Compound	Space group	Method	Remark	Largest site-resolved magnetic moment [μB]	net magnetization [T]	Absolute value of the spin polarization at EF [%]	Energy change from FM to the most stable non-FM ordering [meV per magnetic atom]
tetragonal GdPd2O4	I4_1/a, No. 88	r2SCAN	the magnetic order is undecided	6.88	0.00	0.00	-1